[HSE06 on r2SCAN+rVV10 geometries] gadolinium-doped o-HfO2 (Pbcn), dopant content 6.25% of cation sites, compensating oxygen-vacancy content 1.56% of oxygen sites, polar-phase (001) in-plane lattice, ε_∥ = -2%, this phase in its lowest-energy epitaxial orientation, single quasirandom Hf30Gd2O63 supercell (remark: not checked against measurements): total energy difference with respect to the Pca2_1 ferroelectric film = -11.0 meV per formula unit